DFT results

When a neutral platinum self-interstitial in orthorhombic PtSi (32-atom simulation cell) is calculated with DFT-PBE, the electronic DOS in a window of about ±0.4 eV centered on the Fermi energy is 0.243 states/eV per atom. When tetragonal Al3NiPtIr [P4mm] is calculated with DFT-PBE, the electronic DOS in a window of about ±0.4 eV centered on the Fermi energy is 0.336 states/eV per atom.